Calculated properties

ZrSi5C6 (space group No. 156) | PET-OMAD-S (machine-learned potential) | volume: 11 A^3/atom
Li2BiNbO6 (space group No. 146) | DFT (PBEsol) | unit cell dimension a: 5.221 Å | cell length c: 14.01 Å | D_calc: 6.202 g/cc | mean NN distance: 1.970 Å | d_min(O–first shell): 1.927 Å | distance from oxygen to the furthest atom in its first coordination sphere: 2.355 Å
tetragonal WSi2 (space group I4/mmm), -2.25% uniaxial strain along [100], other dimensions held | DFT (PBEsol) | DOS near E_F (about ±0.2 eV): 0.099 states/eV per atom
Si (elemental silicon) (space group No. 206) | PET-OMAD-S (machine-learned potential) (remark: without LO-TO splitting) | highest Γ-point phonon frequency: 464 cm-1; vs observed: Si (diamond, Fd-3m): highest zone-centre phonon 521 cm⁻¹ (Raman scattering)